Simulation summary

At the r2SCAN meta-GGA level, Na2Pd2NpS4 (C2/m) shows a Pd–S nearest-neighbor distance of 2.35 Å, a Np–S nearest-neighbor distance of 2.68 Å and a Na–S nearest-neighbor distance of 3.00 Å. At the r²SCAN+rVV10 level, C5H5ON3 (P-1, No. 2) shows a H–N nearest-neighbor distance of 1.01 Å, a C–H nearest-neighbor distance of 1.08 Å, a C–O nearest-neighbor distance of 1.24 Å and a C–N nearest-neighbor distance of 1.33 Å. According to r2SCAN meta-GGA, Al2FeMnRh4 (P4/mmm, No. 123) has a Fe–Rh nearest-neighbor distance of 2.58 Å, a Rh–Al nearest-neighbor distance of 2.58 Å and a Mn–Rh nearest-neighbor distance of 2.61 Å. At the r2SCAN meta-GGA level, BaCoLa2 (P-3m1, No. 164) shows a La–Co nearest-neighbor distance of 2.78 Å and a shortest Ba–Ba distance of 4.15 Å. At the r2SCAN meta-GGA level, Hf2ZrGa (P4/mmm) shows a shortest Hf–Hf distance of 3.05 Å and a Zr–Ga nearest-neighbor distance of 3.05 Å. At the r2SCAN meta-GGA level, K2Ni3S4 (Fddd, No. 70) shows a Ni–S nearest-neighbor distance of 2.19 Å and a K–S nearest-neighbor distance of 3.35 Å. At the r2SCAN meta-GGA level, BaTiTeO6 (P-31c) shows a Te–O nearest-neighbor distance of 1.93 Å, a Ti–O nearest-neighbor distance of 1.97 Å and a Ba–O nearest-neighbor distance of 2.71 Å. At the r2SCAN meta-GGA level, AuCa (Cmcm, No. 63) shows a shortest Au–Au distance of 2.90 Å and a Ca–Au nearest-neighbor distance of 3.09 Å. At the r²SCAN+rVV10 level, C4H14F6N8S2Si (P-1, No. 2) shows a N–H nearest-neighbor distance of 1.01 Å, a C–N nearest-neighbor distance of 1.31 Å, a C–S nearest-neighbor distance of 1.68 Å and a Si–F nearest-neighbor distance of 1.68 Å. At the r2SCAN meta-GGA level, Bi3Rh2 (P63/mmc, No. 194) shows a Rh–Bi nearest-neighbor distance of 2.76 Å. At the r2SCAN meta-GGA level, GaRuV2 (Immm, No. 71) shows a V–Ru nearest-neighbor distance of 2.56 Å and a Ru–Ga nearest-neighbor distance of 2.57 Å. According to r²SCAN+U, AsCrO6Ti (P-31c, No. 163) has an As–O nearest-neighbor distance of 1.83 Å, a Ti–O nearest-neighbor distance of 1.95 Å and a Cr–O nearest-neighbor distance of 2.03 Å. At the r2SCAN meta-GGA level, Ca2PdSi (P21/m, No. 11) shows a Pd–Si nearest-neighbor distance of 2.41 Å and a Ca–Pd nearest-neighbor distance of 2.88 Å. According to r2SCAN meta-GGA, BaTi3Nb4O17 (Cmcm) has a Ti–O nearest-neighbor distance of 1.77 Å, a Nb–O nearest-neighbor distance of 1.83 Å and a Ba–O nearest-neighbor distance of 2.65 Å. At the r2SCAN meta-GGA level, NbNi5Pt6 (Cmmm) shows a Ni–Pt nearest-neighbor distance of 2.60 Å and a Nb–Pt nearest-neighbor distance of 2.67 Å. At the r2SCAN meta-GGA level, AgLa2Pd4Sn3 (P-4m2, No. 115) shows a Pd–Sn nearest-neighbor distance of 2.58 Å, a Pd–Ag nearest-neighbor distance of 2.68 Å and a La–Pd nearest-neighbor distance of 3.49 Å. At the r2SCAN meta-GGA level, AsGdPd5 (P4/mmm, No. 123) shows a Pd–As nearest-neighbor distance of 2.52 Å and a Gd–Pd nearest-neighbor distance of 2.90 Å. According to r2SCAN meta-GGA, Sc4IrGa12 (Im-3m) has an Ir–Ga nearest-neighbor distance of 2.45 Å, a shortest Ga–Ga distance of 2.69 Å and a Sc–Ga nearest-neighbor distance of 2.94 Å. According to r²SCAN+U, EuCoO3 (Pnma) has a Co–O nearest-neighbor distance of 1.93 Å and a Eu–O nearest-neighbor distance of 2.31 Å. According to r2SCAN meta-GGA, Al2S2Se2Zn (Pm, No. 6) has an Al–S nearest-neighbor distance of 2.17 Å, a Zn–S nearest-neighbor distance of 2.32 Å and an Al–Se nearest-neighbor distance of 2.41 Å. At the r2SCAN meta-GGA level, Gd4BC2Br3 (P21/m) shows a B–C nearest-neighbor distance of 1.57 Å, a Gd–C nearest-neighbor distance of 2.41 Å and a Gd–Br nearest-neighbor distance of 2.92 Å. At the r²SCAN+rVV10 level, Cl8Ga2NaTl (R-3, No. 148) shows a Ga–Cl nearest-neighbor distance of 2.18 Å, a Na–Cl nearest-neighbor distance of 2.79 Å and a Tl–Cl nearest-neighbor distance of 3.49 Å. At the r²SCAN+rVV10 level, C19H10O3 (P-1, No. 2) shows a C–H nearest-neighbor distance of 1.08 Å, a C–O nearest-neighbor distance of 1.23 Å and a shortest C–C distance of 1.35 Å. At the r²SCAN+U+rVV10 level, Cl6Fe2Tl (C2, No. 5) shows a Fe–Cl nearest-neighbor distance of 2.17 Å and a Tl–Cl nearest-neighbor distance of 3.04 Å. According to r2SCAN meta-GGA, YAg6Ge2 (P4/mmm) has a shortest Ge–Ge distance of 2.40 Å, an Ag–Ge nearest-neighbor distance of 2.64 Å, a shortest Ag–Ag distance of 2.91 Å and an Y–Ge nearest-neighbor distance of 3.17 Å. According to r²SCAN+rVV10, C10H14Cl6S2Sb2 (P21/c, No. 14) has a C–H nearest-neighbor distance of 1.08 Å, a H–S nearest-neighbor distance of 1.35 Å, a shortest C–C distance of 1.39 Å and a Sb–Cl nearest-neighbor distance of 2.40 Å. At the r²SCAN+rVV10 level, PbYInBr6 (P-31c) shows an Y–Br nearest-neighbor distance of 2.80 Å, a Pb–Br nearest-neighbor distance of 3.02 Å and an In–Br nearest-neighbor distance of 3.24 Å. At the r2SCAN meta-GGA level, Ca5Pd2Pt (I4/mcm, No. 140) shows a shortest Pd–Pd distance of 2.68 Å, a Ca–Pd nearest-neighbor distance of 2.98 Å and a Ca–Pt nearest-neighbor distance of 3.17 Å. At the r2SCAN meta-GGA level, NiPt2Ta (Pmmn, No. 59) shows a Ta–Pt nearest-neighbor distance of 2.67 Å and a Ta–Ni nearest-neighbor distance of 2.70 Å. At the r2SCAN meta-GGA level, Au4Ge2Sc3Si2 (Immm, No. 71) shows an Au–Ge nearest-neighbor distance of 2.51 Å, an Au–Si nearest-neighbor distance of 2.56 Å and a Sc–Ge nearest-neighbor distance of 2.97 Å. According to r²SCAN+rVV10, Cl3Cs2FPt (Amm2, No. 38) has a Pt–F nearest-neighbor distance of 2.03 Å, a Pt–Cl nearest-neighbor distance of 2.28 Å and a Cs–F nearest-neighbor distance of 3.06 Å. According to r2SCAN meta-GGA, ordered Mg0.5Zn2.5Au2 (C2/m, No. 12) has an Au–Zn nearest-neighbor distance of 2.56 Å and a Mg–Zn nearest-neighbor distance of 2.79 Å.